DFT results

According to r2SCAN with spin-orbit coupling in second variation, intermetallic YCo3Ni2 [P6/mmm] has a magnetocrystalline anisotropy constant K (r2SCAN) of 3.25 MJ/m³, an E_MCA per magnetic atom from r2SCAN of 0.332 meV and an orbital contribution μL to the moment of the most magnetic atom in r²SCAN of 0.104 μB. At the r2SCAN with spin-orbit coupling in second variation level, the chromium tungsten chloride CrWCl6 [R3] shows a magnetocrystalline anisotropy constant K (r2SCAN) of 2.60 MJ/m³, an E_MCA per magnetic atom from r2SCAN of 1.619 meV and an orbital contribution μL to the moment of the most magnetic atom in r²SCAN of -0.018 μB. According to r2SCAN with spin-orbit coupling in second variation, the sodium manganese tungsten bromide NaMnWBr6 [P312] has a magnetocrystalline anisotropy constant K (r2SCAN) of -1.03 MJ/m³, an E_MCA per magnetic atom from r2SCAN of -0.871 meV and an orbital contribution μL to the moment of the most magnetic atom in r²SCAN of 0.009 μB.